Simulation summary

formula	space group	system	functional	remark	result
VWMoSi6	Fmm2, orthorhombic	-	WC	-	electronic DOS in a window of about ±0.2 eV centered on the Fermi energy 0.332 states/eV per atom
ordered PtIn1.5Ga0.5	P-4m2, tetragonal	-	LDA	-	electronic DOS in a window of about ±0.2 eV centered on the Fermi energy 0.384 states/eV per atom
Ru3Ni3P4	Pmm2	+1.6% uniaxial strain along [001]	revPBE	-	electronic DOS in a window of about ±0.2 eV centered on the Fermi energy 0.557 states/eV per atom
ordered Mo0.5W0.5	Cmm2, orthorhombic	-	PBEsol	-	electronic DOS in a window of about ±0.2 eV centered on the Fermi energy 0.548 states/eV per atom
PbZn2PSb	P4mm, tetragonal	-	PBEsol	doubtful	electronic DOS in a window of about ±0.2 eV centered on the Fermi energy 0.395 states/eV per atom
Cd3B2Pb3C2	P-6m2, hexagonal	-	revPBE	-	electronic DOS in a window of about ±0.2 eV centered on the Fermi energy 0.405 states/eV per atom
MoN	P63/mmc, hexagonal	-	LDA	-	electronic DOS in a window of about ±0.2 eV centered on the Fermi energy 0.373 states/eV per atom
Ru3Ga	I4/mmm, tetragonal	constrained to the Mn3Ga lattice	LDA	-	electronic DOS in a window of about ±0.2 eV centered on the Fermi energy 1.042 states/eV per atom; mean Fermi velocity ⟨v_F⟩ 3.847 10⁵ m/s